First-principles data

According to r2SCAN+rVV10, a surface Al atom (bonded to 3 N and F; 1.8 Å below the adsorbate-free surface's top heavy atom) beside intact adsorbed HfCl4 on AlN(0001) slab with three F adatoms per four first-layer Al atoms (adsorbate coverage of 1.00 per nm²) (remark: the slab has an unscreened polarization field; a bond of the surface opens) has a min. Al-N bond distance of 1.86 Å, a maximum Al–N bond length of 1.91 Å and an Al-F bond distance of 1.92 Å.